First-principles data

compound; space group; theory; result
pyrochlore Ru2Ca2O7; -; r²SCAN; K_0 168 GPa
triclinic Mn2Fe3CrP6O24; P1, No. 1; HSE; E_form -2.14 eV per atom